{"compound": "ZnGaInO₄", "space_group": "P2/m", "system": "Co_{Ga}, Ga and Zn ordered in rows, charge -1, spin 3/2, about Cs symmetry, nucleus: Ga with 5 O at 1.85 to 2.20 Å, 3.31 Å from the atom with the most spin, mean of 2 alike", "method": "DD-PBE0 on HSE06 geometries", "net spin on the atom (in its Voronoi cell) [electrons]": 0.003}
{"compound": "antipolar orthorhombic (Pbca) ZrO2 with S on 3.12% of the anion sites", "system": "stress-free, Zr32O62S2 cell", "method": "r²SCAN", "remark": "not checked against measurements", "energy relative to the polar Pca21 phase [meV per formula unit]": -18.3}
{"compound": "bare Ir(111)", "system": "band of the symmetric C-H stretch of CH3 bonded to C (2 modes per cell) at the reacting site after the step ZnEt* → Zn* + Et* (earlier: ZnEt2 dissociates at its bond to Et), 1.0 nm² cell", "method": "r2SCAN+rVV10", "remark": "such values missed their lab check in r2SCAN+rVV10; noisy force constants; the product may have lower forms", "harmonic wavenumber (intensity-weighted mean) [cm-1]": 2951, "anharmonic wavenumber (Morse estimate) [cm-1]": 2815, "harmonic wavenumber with D in place of H [cm-1]": 2119}
{"compound": "a shorted capacitor of polar (Pca21) Hf0.5Zr0.5O2 (111) between Ir(111) electrodes", "system": "6 cation planes thick, ordered alloy, fcc Ir strained to fit the film, abrupt single-domain model, polarization counted from cubic fluorite, with 1/2 F added for each outermost cation at its top interface, polarized toward the top interface", "method": "RPBE on r2SCAN+rVV10 geometries", "remark": "the same calculation in HSE06 missed its lab check", "electron barrier (interface that the polarization points away from) [eV]": 1.97, "electron barrier (interface that the polarization points toward) [eV]": 2.23, "hole barrier (interface that the polarization points away from) [eV]": 2.22, "hole barrier (interface that the polarization points toward) [eV]": 1.96}
{"compound": "InGaZnO4 (R3m) with V on 11.1% of the Zn sites (1.4×10²¹ cm⁻³)", "system": "crystal with Ga and Zn in separate layers, periodic array of neutral dopants, at the undoped r2SCAN lattice, no spin-orbit coupling", "method": "TASK on r2SCAN geometries", "remark": "the same calculation in HSE06 missed its lab check", "computed change in the band gap on doping (between the host-like band edges) [eV]": 0.163}
{"compound": "Cu", "space_group": "Fm-3m", "system": "randomly distributed substitutional Co on Cu sites, 12.0 per 100 lattice sites, begun with parallel moments", "method": "GGA-PBEsol", "remark": "from only two cells", "rough share of the projected density of states at the Fermi level (on Cu) [%]": 44, "rough share of the projected density of states at the Fermi level (on Co) [%]": 56}
{"compound": "the gas-phase dissociation SbCl2(NHtBu) → SbCl(NHtBu) + Cl", "method": "ωB97M-V//ωB97X-D3(BJ)", "remark": "not checked against measurements", "bond dissociation energy at 0 K [eV]": 3.50}
{"compound": "cluster of 5 Ag atoms on bare CoSi₂(111) ending in Si-Co-Si", "system": "lowest heaped or upright form", "method": "r2SCAN+rVV10", "shortest Ag-Ag distance within the cluster [Å]": 2.71, "shortest distance to a surface Si atom [Å]": 2.53, "net Bader charge on the cluster [e]": 0.08, "net Hirshfeld spin moment on the cluster [μB]": 0.0, "adhesion energy against the free cluster frozen in this shape (positive if bound) [eV]": 9.30}
{"compound": "zinc-doped 3C-SiC (F-43m) with [Zn_C] = 7.6×10²⁰ cm⁻³ (1.56% of that sublattice)", "system": "periodic array of neutral dopants, at the undoped r2SCAN lattice, no spin-orbit coupling", "method": "LAK on r2SCAN geometries", "remark": "not checked against measurements", "magnetic moment per dopant [μB]": 2, "magnetic moment on Zn [μB]": 0.43, "magnetic moment on Zn's neighbors [μB]": 0.41}
{"compound": "MoN", "space_group": "Pnma", "system": "La diffusion via vacancies, on Mo's site, paired with a vacancy of Mo, axes b < c < a", "method": "r²SCAN", "remark": "not checked against measurements; the perfect host can distort, which makes this less sure; a structure wasn't relaxed in its final electronic state", "solute-vacancy binding energy (positive if they attract) [eV]": 1.91}
{"compound": "B-doped coincidence interface between Ru(0001) and Ti(0001)", "system": "one solute atom per 1.01 nm², matched at 16:13 surface cells, rotated by 13.9°, Ti strained by 2.2% and 2.2%", "method": "GGA-PBEsol", "remark": "the same calculation in r2SCAN missed its lab check; an idealized interface, with no sites tried inside the Ti; the conductor would break within itself first", "Rice-Wang change in the work of separation per solute atom (negative if embrittling) (solute on the Ru fracture surface) [eV]": 0.52}
{"compound": "ZrF₄ (bulk)", "space_group": "C2/c", "system": "etch reaction ZrF4(s) + 3 HNMe2(g) → ZrF(NMe2)3(g) + 3 HF(g)", "method": "ωB97M-V//r2SCAN+rVV10", "remark": "only r2SCAN+rVV10 has a lab check's verdict", "overall reaction energy per atom removed [eV]": 6.20}